Calculated properties

When tetragonal In<sub>2</sub>CdF<sub>4</sub> [I4/mmm, tetragonal] (+3.6% biaxial strain in the (001) plane) is calculated with r2SCAN+rVV10, the min. optical phonon freq. at Γ (imag. as negative) is 55.54 cm⁻¹.
When MgCdZnMoO6 [R3] is calculated with r2SCAN, the min. optical phonon freq. at Γ (imag. as negative) is 71.06 cm⁻¹, the mean electronic dielectric constant ε<sub>∞</sub> is 5.201, the directionally averaged long-wavelength refractive index is 2.280 and the Δn (n<sub>e</sub> − n<sub>o</sub>) is -0.044.
When tetragonal Nb<sub>2</sub>Ag [I4/mcm, tetragonal] is calculated with PBEsol, the min. optical phonon freq. at Γ (imag. as negative) is 41.99 cm⁻¹.
We ran PBEsol on trigonal Ca<sub>3</sub>S<sub>2</sub>Se [P-3m1, trigonal] and found that its min. optical phonon freq. at Γ (imag. as negative) is 111.6 cm⁻¹, its mean electronic dielectric constant ε<sub>∞</sub> is 5.440, its lattice thermal conductivity (κ<sub>xx</sub> + κ<sub>yy</sub> + κ<sub>zz</sub>)/3 at room temperature is 10.07 W/(m K), its in-plane (⊥ c) lattice thermal conductivity at room temperature is 10.56 W/(m K), its lattice thermal conductivity in the c direction at room temperature is 9.068 W/(m K) and its directionally averaged lattice thermal conductivity at room temperature without isotope scattering is 10.60 W/(m K).
When rhombohedral InGaNAs [R3m, rhombohedral] (-3% biaxial strain in the (0001) plane) is calculated with MACE-MPA-0 (machine-learned potential), the min. optical phonon freq. at Γ (imag. as negative) is 33.94 cm⁻¹.
When trigonal CdSb<sub>2</sub> [P-3m1, trigonal] is calculated with HSE06, the min. optical phonon freq. at Γ (imag. as negative) is 84.93 cm⁻¹.
We ran PBEsol on trigonal HgMg<sub>3</sub>Se<sub>3</sub>Te [P3m1, trigonal] (-2.4% biaxial strain in the (11-20) plane) and found that its min. optical phonon freq. at Γ (imag. as negative) is 20.06 cm⁻¹.
We ran HSE06+D3(BJ) on triclinic ZrAuBr<sub>6</sub> [P-1, triclinic] and found that its min. optical phonon freq. at Γ (imag. as negative) is 38.60 cm⁻¹.